Calculated properties

We ran DFT (PBEsol) on tetragonal NiMg3O4 in I4/mmm, No. 139 (plane: (0 0 1), along: 1 0 0) and found that its theoretical shear strength is 26.5 GPa and its shear strain corresponding to the ideal shear strength is 28 %.